Calculated properties

Crystal; Symmetry; System; Functional; Remark; Result
tetragonal (P42/nmc) ZrO2 with Sc on 3.12% of the cation sites and H on 1.56% of the anion sites; -; stress-free, one quasi-random Zr31ScO63H cell; r²SCAN+rVV10; -; "mean Bader charge on Sc atoms 2.11 e; mean Bader charge on Zr atoms 2.69 e; mean Bader charge on O atoms -1.35 e; mean Bader charge on H atoms -0.64 e"
GeH3-H Ge-H oxidation by H2O2 with NH3, aqueous; -; 3 extra explicit H2O, preassociated etchant at 1 mol/L, concerted oxidation; DLPNO-CCSD(T)/CBS//B3LYP-D4 plus ωB97M-V/SMD solvation; this method missed its lab check; "relative Gibbs energy of the pre-reactive complex (25 °C, separated reactants as zero) 25.8 kJ/mol; Gibbs energy of the transition state relative to the separated reactants (Ge-O forms, H-O forms, Ge-H breaks, O-O breaks and H transfer, 25 °C) 141.8 kJ/mol; relative free energy of the product complex (PC) at 25 °C, with the sum of the isolated reactants set to zero -344.7 kJ/mol"
the reaction CH3CH2I* → CH2CH2I* + H* on Ir(111) precovered with 2.9 PF3 per nm²; -; 1.03 nm² cell; harmonic transition-state theory on r²SCAN+rVV10//rev-vdW-DF2; the same calculation in rev-vdW-DF2 missed its lab check on clean surfaces' barriers; "lg(k_fwd/s⁻¹) at 200 °C 3.2; lg(k_fwd/s⁻¹) at 300 °C 4.7; lg(k_fwd/s⁻¹) at 400 °C 5.8; lg(k_rev/s⁻¹) at 300 °C, site-normalised, unit coverages 4.0"
a Si dangling bond (backed by three Si) near the interface of HfO2 on Si(001); -; 0.7 Å into the Si from interface 2, the lower (001) face of Si against HfO2, total charge 0, reaction: Si• + H2S → Si-SH + H; r2SCAN; "one path at one site in one model; a route with other bond changes is lower; the released atom ends up bonded, not free; not checked against measurements"; E_TS − E_FS 0.97 eV
thermal ALD of Ru on Ru(0001) from Ru(C6H6)(tmm), then (CH3)2NNH2; -; doses: 10 Pa for 2 s then 100 Pa for 10 s, with 5 s purges, tmm: trimethylenemethane; a mean-field microkinetic model on RPBE//rev-vdW-DF2 (worse than guessing on published processes); "this model missed its lab check; the model has no sink for the precursor's carbon, so any that stays limits growth; no growth of Ru; that may be false, as this functional puts deposition too far uphill"; net Ru growth per cycle at 300 °C 0.00 atoms/nm²
monoclinic ZrO2; P21/c; Se on O's site, on the O site with 3 Zr neighbours at a mean 2.09 Å, net spin 1 μB at charge +3 and 0 μB at charge +2; DD-r²SCAN; "it has rearranged away from the named sites; one charge is never the lowest (negative U); the host also self-traps holes; such values missed their lab check"; emission linewidth at 0 K for hole capture by the +2 charge state 0.49 eV
substitutional Ga on the Si site near the interface of Si3N4 on the polar faces of Al0.25Ga0.75N; -; 1.9 Å deep in a-Si3N4 beyond interface no. 1 (metal-polar Al0.25Ga0.75N(0001)), site bound to 4 N; HSE06; "one site in one model; a metastable level; the defect moves or rebonds away from this site; this method missed its lab check"; "energy of the 0/-1 transition level relative to the valence-band edge of Al0.25Ga0.75N 1.09 eV; energy from the 0/-1 defect transition level up to the Al0.25Ga0.75N CBM 2.63 eV; defect level (0/-1) above E_V of a-Si3N4 0.43 eV; E_CBM(a-Si3N4) − ε(0/-1) 4.01 eV"
CH3NH2 adsorbed on Si/Ti-terminated Ti5Si3(0001); -; -; r²SCAN+rVV10//rev-vdW-DF2; "the same calculation in rev-vdW-DF2 missed its lab check; run without spin, with rev-vdW-DF2's change with spin added; the program warned about an electronic state"; "E_ad (negative = bound) -1.53 eV; ΔE_form with CH4, NH3 and H2 gases as the energy reference -0.38 eV"
disilicon dinitride oxide; Cmc21; cobalt-for-silicon substitution (Co_Si), charge 0, spin 5/2, about C1 symmetry, nucleus: Co with 1 O at 1.78 Å and 3 N at 1.81 to 1.84 Å, part of the defect and with the most spin; HSE06; "transition-metal guests' couplings missed their lab check; the orbital term is left out, and may be large"; "smallest-magnitude principal value of the ⁵⁹Co hyperfine tensor -121 MHz; ⁵⁹Co principal hyperfine coupling constant (second largest in magnitude) -131 MHz; ⁵⁹Co A-tensor principal component (largest in magnitude) -144 MHz; core-polarization contribution to the isotropic hyperfine coupling of ⁵⁹Co -156 MHz"
reaction Al(CH3CH(CH2)CH3)(dmap)* → Al(CH3CH(CH2)CH3)* + dmap* on Al-terminated Ni2Al3(10-11); -; dmap: 1-dimethylamino-2-propoxide; r²SCAN+rVV10//rev-vdW-DF2; this method puts whole depositions too far uphill; ΔE of reaction with adsorbates at infinite separation -0.20 eV
SnS-type monolayer of SnGeTe2 (Ge and Te above, Sn and Te below); -; after relaxation of an initially polar structure; LDA; not checked against measurements; metal-ion effective charge averaged over its polar off-centering 6.9 e
amorphous In2O3 (a-In2O3); -; "In atom (bonded to 5 O; 2.56 Å from the defect) at interstitial H (charge -1; as a hydroxyl; nearest metals In at 2.6 Å, In at 2.7 Å, In at 2.7 Å, In at 2.9 Å and In at 3.5 Å)"; LAK on r²SCAN geometries; "such values missed their lab check, which had only other elements; a learned potential made the glass; it may ionize in a larger cell; metals trap two of the electrons, and in HSE06 such forms are almost never as stable as charge +1; includes a lasting rearrangement of the glass"; ¹¹⁵In quadrupole coupling C_Q (eQV_zz/h) 361 MHz
bare Al(111); -; reaction TaCl5 → TaCl4* + Cl* (dissociative adsorption), 1.10 nm² cell; RPBE//r²SCAN+rVV10; r2SCAN+rVV10 missed its lab check on barriers; "E_a (relative to the adsorbed state) 0.04 eV; saddle-point energy relative to the separated reactants 0.15 eV; energy barrier of the reverse step 0.40 eV; overall reaction barrier, maximum energy rise from any state to a subsequent state 0.15 eV"
α-cristobalite SiO2(101) with 4.9 single silanols per nm²; -; reaction O-H* + Pd(acac)2 → O-Pd(acac)* + Hacac (first ligand exchange), 1.63 nm² cell; transition-state theory on r²SCAN+rVV10; "this method missed its lab check on barriers; the products lie above the transition state"; "log_10 k(100 °C) for barrier crossing by the adsorbed reactant (k in s⁻¹) -2.0; log_10 k(200 °C) for barrier crossing by the adsorbed reactant (k in s⁻¹) 1.1; log_10 k(300 °C) for barrier crossing by the adsorbed reactant (k in s⁻¹) 3.0; log_10 k(400 °C) for barrier crossing by the adsorbed reactant (k in s⁻¹) 4.4"
a-InGaZnO (In:Ga:Zn = 3:1:1); -; "Zn atom (bonded to 4 O; 2.84 Å from the defect) at an O vacancy with one H 2.9 Å away (charge -1; as H on metal; the missing O was bonded to 2 In, 1 Ga and 1 Zn; the metals nearest to the vacant site are In at 1.4 Å, Ga at 1.7 Å, In at 2.5 Å, Zn at 2.5 Å and In at 3.6 Å)"; LAK on r²SCAN geometries; "such values missed their lab check; a learned potential made the glass; metals trap two of the electrons, and in HSE06 such forms are almost never as stable as charge +1"; nuclear quadrupole coupling constant C_Q of ⁶⁷Zn -26.2 MHz
NH2 on Rh(111) with 2.5 Me-amd nm⁻² preadsorbed; -; 1.57 nm² cell, Me-amd: N,N'-dimethylacetamidinate; RPBE//rev-vdW-DF2; the same calculation in rev-vdW-DF2 missed its lab check on clean surfaces; reaction energy of formation from gaseous NH3 and gaseous H2 0.32 eV